First-principles data

crystal, symmetry, system, theory, remark, result
Ta4NbC5, -, "(001) film, about 9 Å thick, with V for the outermost Ta", r2SCAN, -, mean density of states in a window of roughly ±0.2 eV centred on EF 0.534 states/eV per atom
Ba2NiCu, R3m, "(11-20) surface, 8.6 Å film", SOGGA, -, mean density of states in a window of roughly ±0.2 eV centred on EF 0.893 states/eV per atom
Pt₂Co, I4/mmm, "(100) facet, 6.7-Å-thick slab", PBEsol, -, mean density of states in a window of roughly ±0.2 eV centred on EF 1.140 states/eV per atom; spin polarization near the Fermi level -43.76 %; highest spin moment of any atom 2.096 μB
AlPtCaSr, R3m, "(112̄0) facet, 8.6-Å-thick slab", r2SCAN, doubtful, mean density of states in a window of roughly ±0.2 eV centred on EF 0.740 states/eV per atom
Ta2CSeTe, P3m1, -, LDA, -, mean density of states in a window of roughly ±0.2 eV centred on EF 0.194 states/eV per atom
CuPt₅, C2/m, "(110) facet, 5.3-Å-thick slab", r2SCAN, -, mean density of states in a window of roughly ±0.2 eV centred on EF 1.401 states/eV per atom
Pd₂LuSi, Pnma, "(100) facet, 3.6-Å-thick slab", PBEsol, -, mean density of states in a window of roughly ±0.2 eV centred on EF 0.663 states/eV per atom
In₃RhCa₃Ge₂, -, "(101̄0) thin film, slab thickness of about 13 Å, surface indexed in the ordered cell", LDA, -, mean density of states in a window of roughly ±0.2 eV centred on EF 0.663 states/eV per atom
Ni₆Pd₂N, -, "(111) thin film, slab thickness of about 8 Å, surface indexed in the ordered cell", HSE06, -, mean density of states in a window of roughly ±0.2 eV centred on EF 0.632 states/eV per atom
Al₄CoRu₃, -, "(100) thin film, roughly 8 Å in thickness, a {110} face of the cubic parent, outermost aluminum substituted with silicon", HSE06, doubtful, mean density of states in a window of roughly ±0.2 eV centred on EF 0.251 states/eV per atom
InIrY₂, P4/mmm, "(110) facet, 9.7-Å-thick slab", HISS, -, mean density of states in a window of roughly ±0.2 eV centred on EF 0.527 states/eV per atom
PdLa₂Ca, Pnma, "(001) facet, 9.6-Å-thick slab", r2SCAN+rVV10+SOC, -, mean density of states in a window of roughly ±0.2 eV centred on EF 1.273 states/eV per atom
CuHfSc, P4/nmm, "(100) facet, 7.8-Å-thick slab", N12, -, mean density of states in a window of roughly ±0.2 eV centred on EF 1.389 states/eV per atom
IrUSi₃, I4mm, -, HSE06, -, mean density of states in a window of roughly ±0.2 eV centred on EF 0.333 states/eV per atom; spin polarization near the Fermi level 24.28 %; highest spin moment of any atom 2.169 μB
ZnAgSc₄, P4/mmm, "(110) facet, 9.2-Å-thick slab", PBEsol, -, mean density of states in a window of roughly ±0.2 eV centred on EF 1.433 states/eV per atom
W₂NbZrN₄, P6̄m2, "(112̄0) facet, 7.3-Å-thick slab", r2SCAN, -, mean density of states in a window of roughly ±0.2 eV centred on EF 0.496 states/eV per atom
Cu₂Pt₃, R3̄m, "(101̄1) facet, 9.4-Å-thick slab", LDA, -, mean density of states in a window of roughly ±0.2 eV centred on EF 1.044 states/eV per atom
Al₂Ti₆C, -, "(111) thin film, slab thickness of about 14 Å, surface indexed in the ordered cell", r2SCAN, -, mean density of states in a window of roughly ±0.2 eV centred on EF 0.829 states/eV per atom; spin polarization near the Fermi level -34.37 %; highest spin moment of any atom 0.665 μB
ZrPd2Cu, Pmmn, "(001) surface, 9.7 Å film", r2SCAN+rVV10, -, mean density of states in a window of roughly ±0.2 eV centred on EF 0.540 states/eV per atom
AuZr₂C, Cmcm, -, r2SCAN+SOC, -, mean density of states in a window of roughly ±0.2 eV centred on EF 0.566 states/eV per atom
AuPdPt₄, P4/mmm, "(101) facet, 10.8-Å-thick slab", vdW-DF2, -, mean density of states in a window of roughly ±0.2 eV centred on EF 1.452 states/eV per atom
SnRa₂, Fm3̄m, "(311) facet, 10.2-Å-thick slab", SCAN+rVV10, -, mean density of states in a window of roughly ±0.2 eV centred on EF 0.935 states/eV per atom
LaPt, -, "(110) film, about 13 Å thick, with Gd for the outermost La", PBEsol, -, mean density of states in a window of roughly ±0.2 eV centred on EF 0.817 states/eV per atom; spin polarization near the Fermi level -34.76 %; highest spin moment of any atom 6.907 μB
Zr₂CSi, Pmn2₁, "(100) facet, 4.8-Å-thick slab", TM, -, mean density of states in a window of roughly ±0.2 eV centred on EF 0.686 states/eV per atom
Ti₂Zr₂HfN₅, Immm, -, SCAN+rVV10, -, mean density of states in a window of roughly ±0.2 eV centred on EF 0.397 states/eV per atom
ZnPtSr, P6₃/mmc, -, PBEsol, -, mean density of states in a window of roughly ±0.2 eV centred on EF 0.394 states/eV per atom
InAgAu₂, I4̄m2, "(100) facet, 10.2-Å-thick slab", r2SCAN+SOC, doubtful, mean density of states in a window of roughly ±0.2 eV centred on EF 0.292 states/eV per atom
ZnPt₂TiLa, I4̄m2, "(100) facet, 6.0-Å-thick slab", r2SCAN, -, mean density of states in a window of roughly ±0.2 eV centred on EF 0.753 states/eV per atom
Hf2RuSi2, C2/m, -, HISS, -, mean density of states in a window of roughly ±0.2 eV centred on EF 0.241 states/eV per atom
W₂Sc₂C₃, C2/m, "(001) facet, 5.2-Å-thick slab", PBEsol, -, mean density of states in a window of roughly ±0.2 eV centred on EF 0.629 states/eV per atom
CuPd₂Ta, P4/mmm, -, HSE06, -, mean density of states in a window of roughly ±0.2 eV centred on EF 0.419 states/eV per atom; average band velocity magnitude at EF 6.263 10⁵ m/s
Sc₂YN, R3̄m, "(112̄0) facet, 9.7-Å-thick slab", r2SCAN+D3(BJ)+SOC, -, mean density of states in a window of roughly ±0.2 eV centred on EF 1.002 states/eV per atom